Relaxed structures from a DFT study of interstitial O near the interface of amorphous HfO2 on amorphous InGaZnO4

They can include metastable forms and reference structures, such as a clean host or a free molecule. Learned potentials proposed many of the starting structures, and made any amorphous part.

A periodic cell (Ga40Hf80In40O321Zn40, charge +1, net moment 1 μB), relaxed in HSE06:
521
Lattice="11 11 0 -11 11 0 0 0 26.3517" pbc="T T T"
O 7.861 12.058 0.046
O -4.962 8.382 0.102
O 6.049 8.403 0.122
O -3.13 12.005 0.079
In -9.235 9.357 0.243
In 1.713 9.296 0.253
O 4.364 5.714 0.414
O 4.341 16.728 0.42
O -5.833 11.079 0.474
O 5.19 11.062 0.461
Ga 0.859 4.325 0.723
O -7.562 8.275 0.683
O 3.433 8.263 0.671
Ga 0.915 15.293 0.761
In -1.49 2.158 0.882
O -0.623 5.59 0.889
In -1.484 13.112 0.907
O -0.564 16.566 0.885
Zn -5.78 13.015 1.028
Zn 5.234 13.006 1.004
O 0.201 7.953 1.123
O 0.332 18.946 1.156
O -3.359 9.742 1.532
O 7.632 9.775 1.518
Zn -4.014 7.522 1.619
Zn 6.998 7.478 1.611
O -3.818 5.43 1.716
O -3.801 16.372 1.719
In 4.863 9.548 1.819
In -6.165 9.559 1.823
O -10.258 10.296 1.845
In -1.298 9.538 1.875
O 0.755 10.275 1.864
In -9.132 12.044 1.931
In 1.898 12.014 1.946
In -1.31 20.593 1.87
O 0.767 2.85 1.999
O 1.848 5.364 1.971
O 0.835 13.839 2.045
O 1.879 16.357 2.01
Zn -3.739 11.565 2.074
Zn 7.268 11.585 2.074
Ga -2.001 5.505 2.246
In 3.646 6.584 2.203
O -7.362 13.141 2.218
O 3.667 13.123 2.213
Ga -1.975 16.483 2.234
In 3.658 17.591 2.214
O -2.202 7.443 2.324
O -2.178 18.436 2.325
O -4.375 13.397 2.38
O 6.622 13.41 2.365
Ga 0.655 6.755 2.469
Ga 0.702 17.746 2.529
O -1.768 3.655 2.642
O -1.736 11.83 2.649
O 9.264 11.855 2.639
O -1.734 14.633 2.639
O -5.643 7.75 2.792
O 5.364 7.727 2.78
O -7.807 10.438 2.816
O 3.218 10.416 2.829
Zn 2.946 3.772 2.912
Zn 2.962 14.744 2.934
Zn 6.196 15.201 2.923
Zn -4.791 15.193 2.97
O 1.991 7.808 3.119
O 2.013 18.818 3.182
O -5.156 10.831 3.404
O 5.861 10.833 3.405
O 4.498 4.884 3.471
O 4.506 15.884 3.472
O -0.531 5.914 3.637
Ga -9.375 9.613 3.578
Ga 1.641 9.593 3.579
O -0.521 16.899 3.642
Zn -6.775 11.915 3.719
Zn 4.244 11.904 3.723
In 0.104 3.842 3.798
In 0.122 14.827 3.817
O -0.692 9.283 3.931
Zn -2.841 13.437 3.853
Zn 8.151 13.449 3.852
O -0.688 20.299 3.918
O -9.781 11.607 4.101
O 1.228 11.593 4.103
O -3.332 5.991 4.549
In -1.882 7.597 4.528
In -1.881 18.6 4.514
O 1.99 4.018 4.595
In -0.803 11.355 4.599
In 10.195 11.372 4.602
O 2.006 15.004 4.619
O -3.331 16.992 4.552
In -5.199 7.187 4.759
In 5.798 7.184 4.752
Ga -4.162 10.376 4.853
Ga 6.844 10.374 4.858
O 3.691 6.846 4.956
O -3.711 8.649 4.987
O 7.29 8.646 4.98
O -4.224 14.288 5.026
O 6.776 14.28 5.033
O 3.701 17.841 4.965
O -0.79 2.633 5.197
O -2.826 11.672 5.229
O 8.177 11.672 5.233
O -0.788 13.621 5.204
O -8.933 9.444 5.436
O 2.06 9.423 5.434
O -7.257 12.69 5.406
O 3.75 12.679 5.405
In 3.626 4.85 5.553
In 3.639 15.85 5.562
Ga -3.739 4.815 5.903
Ga -3.74 15.82 5.908
Ga -7.995 8.03 6.129
Ga 3.008 8.023 6.14
In -8.981 11.611 6.096
In 2.019 11.61 6.093
Zn -5.567 13.158 6.068
Zn 5.436 13.155 6.069
O -5.358 5.614 6.32
O -5.02 11.087 6.333
O 5.987 11.082 6.341
O -5.363 16.618 6.313
O -1.079 7.494 6.467
O -0.039 10.736 6.496
O -1.079 18.495 6.457
O -0.043 21.739 6.499
O -6.248 8.482 6.728
O 4.754 8.482 6.729
Zn 0.387 8.786 6.764
Zn 0.385 19.79 6.769
Ga -0.36 3.042 6.945
Ga -0.36 14.039 6.951
Ga -3.262 11.972 7.088
Ga 7.741 11.975 7.092
O 0.074 4.754 7.433
O -2.666 4.89 7.403
O 1.823 7.424 7.387
O 0.069 15.755 7.43
O -2.672 15.892 7.411
O 1.818 18.427 7.376
Ga -6.127 10.15 7.478
Ga 4.871 10.151 7.481
O 1.001 1.912 7.603
O 3.295 4.514 7.571
Ga -1.233 6.083 7.587
O 1 12.909 7.605
O 3.29 15.513 7.575
Ga -1.236 17.087 7.581
Zn -5.459 6.97 7.737
Zn 5.543 6.969 7.734
O -7.867 10.713 7.711
O 3.129 10.712 7.702
O -4.521 13.249 7.701
O 6.477 13.25 7.704
O -1.803 2.164 7.767
O -1.806 13.162 7.769
Zn 1.743 5.608 8.096
O -2.55 10.584 8.063
O 8.451 10.594 8.079
Zn 1.74 16.611 8.093
In -0.614 11.373 8.431
In 10.391 11.38 8.438
O -3.827 7.289 8.7
O 7.177 7.297 8.693
O 0.585 9.528 8.83
O 0.588 20.53 8.838
In -3.197 3.461 8.927
In -3.196 14.451 8.932
O -5.254 10.411 9.043
O 5.737 10.422 9.051
Zn 2.032 2.258 9.161
Zn 2.03 13.257 9.164
Ga 4.203 4.534 9.263
O 4.513 6.432 9.272
O -0.756 6.662 9.33
In -3.449 9.198 9.269
In 7.549 9.203 9.273
Ga -8.633 9.996 9.261
Ga 2.36 9.995 9.252
Ga 4.198 15.538 9.26
O 4.498 17.437 9.268
O -0.76 17.663 9.326
Zn -5.496 12.39 9.452
Zn 5.5 12.409 9.453
O -7.063 13.685 9.545
O 3.931 13.692 9.553
O -7.378 8.905 10.018
O 3.629 8.899 9.977
O -4.893 15.481 10.013
O 6.102 15.485 10.001
O 2.396 5.405 10.114
Ga -0.11 8.322 10.06
O 2.38 16.402 10.115
Ga -0.115 19.323 10.063
O -8.851 11.469 10.282
O 2.153 11.465 10.281
O -3.823 12.957 10.288
O 7.181 12.963 10.284
O -0.906 0.912 10.397
O -0.914 11.896 10.388
In 6.329 6.603 10.544
Ga 3.151 7.145 10.541
Ga 3.142 18.137 10.548
O -1.996 3.965 10.606
In -4.683 6.603 10.551
O -1.733 9.013 10.593
O -2.009 14.959 10.625
O -1.735 20.02 10.599
Ga -1.386 5.69 10.784
Ga -1.393 16.687 10.778
O 1.362 2.757 10.946
O 1.353 13.751 10.946
O 1.385 7.91 11.064
O -4.521 8.778 11.088
O 6.466 8.788 11.085
Ga -6.09 9.841 11.106
Ga 4.898 9.864 11.071
O 1.373 18.901 11.072
O -5.968 11.667 11.297
O 5.035 11.688 11.301
In -2.667 11.691 11.383
In 8.33 11.684 11.37
Zn 0.639 11.626 11.548
Ga 1.705 4.411 11.632
O -2.835 6.434 11.611
Zn -10.354 11.621 11.559
In -7.615 12.845 11.566
In 3.376 12.85 11.576
Ga 1.68 15.409 11.633
O -2.834 17.441 11.603
Zn -4.216 14.374 11.694
Zn 6.775 14.37 11.693
O -0.008 5.207 11.899
O -6.468 6.74 11.872
O 4.548 6.742 11.879
O -0.029 16.214 11.913
O 3.5 3.921 12.137
O 3.462 14.921 12.162
In -1.134 3.252 12.465
In -2.423 8.456 12.531
In -1.161 14.267 12.508
In -2.431 19.455 12.539
O 0.282 9.969 12.567
O 0.291 20.967 12.573
O 4.184 9.429 12.732
O -6.753 9.427 12.793
Ga 4.461 5.227 12.886
Ga 1.041 8.342 12.947
O -3.075 13.185 12.904
O 7.938 13.189 12.888
Ga 4.451 16.226 12.878
O -2.903 10.519 13.021
O 8.119 10.525 13.02
Ga 1.035 19.336 12.955
O 6.176 15.546 13.142
O -0.212 1.588 13.199
O -0.238 12.578 13.185
O -4.813 15.535 13.174
O -0.618 7.491 13.336
O -8.341 12.039 13.328
O 2.639 12.038 13.332
O 2.001 6.717 13.437
Zn 5.478 8.241 13.396
O 1.98 17.712 13.449
O -0.631 18.501 13.366
Zn -5.469 8.27 13.496
O 1.186 3.939 13.585
O 1.129 14.929 13.59
Zn -3.245 5.808 13.697
Zn -3.258 16.823 13.745
O -3.766 7.647 13.831
O 7.186 7.636 13.789
Zn -0.735 10.742 13.949
Zn 10.27 10.745 13.949
O -1.607 4.619 13.983
O -1.654 15.634 14.023
Hf 0.219 5.741 14.114
Zn -7.716 10.345 14.146
Zn 3.272 10.327 14.136
Hf 0.201 16.741 14.132
Hf 1.451 2.147 14.463
Hf 1.412 13.132 14.458
Hf -3.573 11.982 14.642
Hf 7.441 12.011 14.623
O 4.241 5.512 14.712
O 1.82 8.87 14.741
O 4.243 16.535 14.702
O 1.866 19.879 14.732
O -5.341 13.249 15.074
O 5.665 13.314 15.068
Hf 2.974 7.15 15.243
O 4.675 8.242 15.231
Hf 2.979 18.15 15.25
O -6.287 8.21 15.327
O -2.023 10.921 15.399
O 8.977 10.924 15.403
Hf -5.343 15.229 15.372
Hf 5.666 15.278 15.397
O -10.319 11.338 15.516
O 0.667 11.339 15.528
O -3.652 5.218 15.655
O 6.068 10.904 15.668
O -2.575 13.386 15.735
O 8.463 13.39 15.716
O 1.634 5.683 15.815
O -4.893 10.838 15.751
O 2.853 13.634 15.843
O -3.708 16.258 15.764
O 1.627 16.679 15.807
O 0.139 2.812 15.942
O -0.803 6.034 15.901
O -8.106 13.631 15.857
O 0.08 13.817 15.922
O -0.819 17.02 15.933
O 3.386 10.738 16.049
O -7.629 10.752 16.067
Hf -1.825 4.306 16.192
Hf -1.83 15.285 16.242
Hf 4.507 12.309 16.496
Hf -0.974 1.198 16.571
Hf -0.994 12.183 16.598
Hf -6.457 12.277 16.553
O 7.542 8.36 16.699
Hf 5.77 9.114 16.678
Hf 1.279 9.736 16.695
Hf -9.658 9.759 16.689
Hf -5.174 9.037 16.778
O -3.503 8.047 16.933
O 2.4 7.868 17.12
O -0.204 8.265 17.131
O 2.403 18.856 17.128
O -0.171 19.303 17.063
O -5.642 15.217 17.303
O 5.392 15.303 17.338
Hf 0.592 6.413 17.43
Hf 0.604 17.441 17.417
Hf 1.769 3.35 17.488
Hf 1.723 14.347 17.476
O -0.124 4.348 17.65
O -0.168 15.306 17.683
O 5.114 7.421 17.791
O -0.562 10.599 17.823
O 10.461 10.631 17.817
O -5.925 7.414 17.925
Hf -1.982 19.89 17.937
O -2.705 4.646 17.958
O 5.81 12.475 18.027
O -2.729 15.601 18.022
Hf -4.36 17.053 18.044
Hf -1.974 8.749 18.134
O -5.117 12.46 18.085
Hf -4.286 6.111 18.176
O -1.654 2.017 18.3
O 2.237 10.256 18.326
O -1.698 12.982 18.318
O -7.517 13.24 18.265
O 3.447 13.311 18.261
O -8.745 10.254 18.359
O 2.082 5.164 18.55
O -5.918 9.908 18.539
O 5.09 9.912 18.501
O 2.077 16.15 18.533
O -3.07 10.381 18.569
O 7.969 10.496 18.573
O 1.02 12.907 18.583
O 1.047 1.973 18.664
O -2.919 18.261 18.941
Hf -7.484 8.483 19.022
Hf 3.507 8.518 18.956
Hf 5.192 14.216 19.148
O -2.913 7.196 19.211
Hf -5.744 14.205 19.176
O -0.398 17.134 19.235
Hf -1.197 3.809 19.303
O -0.464 6.122 19.313
Hf -1.254 14.803 19.35
Hf -1.382 11.42 19.643
Hf 9.622 11.46 19.64
Hf 2.538 11.841 19.645
O -5.284 16.317 19.574
O -5.198 5.287 19.712
O 1.612 7.78 19.652
Hf -4.725 11.171 19.744
Hf 6.279 11.241 19.736
Hf -8.438 11.844 19.674
O 1.644 18.768 19.688
O -1.05 19.886 19.899
O -1.058 8.947 19.975
O 6.813 13.496 20.16
O -4.105 13.726 20.238
Hf 1.313 5.784 20.355
O -6.394 12.282 20.395
O 4.533 12.264 20.357
Hf 1.336 16.736 20.361
O -2.401 4.78 20.551
O 4.192 7.571 20.573
O -8.037 9.921 20.633
O 2.961 9.917 20.585
O -10.526 11.164 20.597
O 0.469 11.173 20.615
Hf -1.737 17.942 20.586
O 0.411 4.021 20.704
O -6.776 7.582 20.675
O -6.915 14.798 20.738
O 0.425 14.988 20.695
O -2.254 15.941 20.702
O -1.337 2.22 20.774
O -1.326 13.207 20.762
O 4.141 14.816 20.796
Hf -1.785 6.691 20.916
O -2.946 11.165 20.927
O 8.078 11.172 20.945
Hf 0.758 9.115 21.018
Hf 0.785 20.128 21.029
O -5.046 9.876 21.446
O 5.965 9.876 21.397
O -8.724 12.958 21.396
O 2.25 12.962 21.361
Hf 4.516 5.686 21.461
Hf 4.633 16.701 21.601
Hf -3.503 3.53 21.737
O 0.122 7.036 21.739
O 0.082 17.991 21.703
Hf 0.378 2.224 21.852
O -3.136 7.811 21.868
Hf 0.365 13.169 21.865
Hf -3.398 14.647 21.875
O -3.031 18.797 21.862
O 2.463 5.908 21.976
O 2.492 16.907 21.979
O -4.645 16.243 22.061
Hf 4.139 9.224 22.209
O -4.524 5.196 22.288
Hf -6.847 9.206 22.263
Hf -6.859 13.33 22.314
Hf 4.097 13.312 22.309
Hf -3.122 9.757 22.398
Hf 7.881 9.782 22.401
O 2.047 8.677 22.578
O -0.968 9.537 22.569
O 2.029 19.642 22.592
O -0.933 20.542 22.554
O -6.957 11.222 22.846
O 4.026 11.191 22.825
O -2.078 5.636 22.876
O 6.115 13.424 22.87
O 4.959 7.334 22.994
O -4.803 13.505 22.953
O -5.955 7.374 23.105
O 4.111 4.276 23.177
O 4.103 15.269 23.216
O -2.366 2.902 23.293
O -2.177 13.676 23.282
O -2.546 16.241 23.32
Hf -4.056 17.718 23.314
O 0.588 0.802 23.443
Hf 1.46 17.92 23.423
O 0.353 3.368 23.509
Hf 1.505 6.962 23.453
O 0.604 11.762 23.463
O 0.474 14.323 23.53
Hf -3.785 6.709 23.562
O 7.008 8.826 24.034
O 8.492 11.027 24.036
O -2.515 11.052 24.047
O -3.773 8.738 24.113
Hf -1.338 4.405 24.348
O -7.741 13.12 24.294
O 3.251 13.057 24.287
Hf -0.613 10.372 24.381
Hf 10.39 10.399 24.373
Hf -1.237 15.176 24.365
O 3.939 9.23 24.49
O -7.08 9.269 24.512
O 0.068 6.012 24.588
O -4.89 11.293 24.576
O 6.098 11.345 24.577
Hf -3.651 12.921 24.58
Hf 7.219 13.054 24.621
O -0.062 16.995 24.552
O 2.942 6.329 24.687
O 2.886 17.345 24.695
O -2.557 18.113 24.833
O -5.149 5.825 24.885
O 0.607 8.607 24.898
Hf -6.886 11.242 24.87
Hf 4.115 11.197 24.857
O -5.075 16.877 24.89
O 0.639 19.612 24.914
Hf 1.173 2.052 24.991
Hf 1.237 12.977 25.025
Hf 3.943 4.343 25.143
Hf 3.992 15.356 25.179
O -2.54 6.33 25.277
Hf -6.464 7.415 25.319
Hf 4.565 7.416 25.352
O -2.777 3.615 25.649
O 5.547 14.058 25.726
O -2.741 14.543 25.659
Hf -3.737 9.984 25.791
Hf 7.252 10.037 25.77
O -5.482 14.103 25.784
O -0.223 0.803 25.902
O -0.277 3.328 25.931
Hf -0.862 7.248 25.877
O -1.713 9.205 25.903
O -0.213 11.739 25.925
O 2.221 3.687 25.982
O -0.217 14.247 25.988
O 2.268 14.656 26.009
O -2.705 17.578 26.022
Hf -0.704 18.301 25.959
O -1.656 20.269 25.961
O -8.633 11.397 26.113
O 2.381 11.352 26.124
Zn -4.112 4.906 26.246
Zn -4.26 15.702 26.287
